First-principles data

## CH3CH2C/Ru(0001)
optB88-vdW//rev-vdW-DF2 results
remark: the same calculation in rev-vdW-DF2 missed its lab check
formation energy (against CH4(g) and H2(g)): 1.35 eV